Crystal	Space group	Method	ΔHf [eV per atom]	experimental value
magnesium ruthenium oxide MgRuO4	Cmcm, no. 63	r2SCAN	-1.53	-
Co2Si-type Ni2Ge	-	LDA	-0.38	formation enthalpy = -110.1 kJ/mol, or -0.3804 eV/atom
iron oxide Fe15O16	P1, no. 1	r²SCAN+U	-1.43	-
Ho-Pd-Sn compound HoPdSn	Pnma, no. 62	r2SCAN	-0.98	-
SrB2S4	P2_1/c, no. 14	r2SCAN	-1.10	-
Er-Cu-Au compound ErCu4Au	F-43m, no. 216	r2SCAN	-0.38	-
ordered W0.25Mo0.75	Fm-3m, no. 225	LDA	-0.01	-
ordered Mg0.2Cd0.8O	I-4, no. 82	r2SCAN	-1.50	-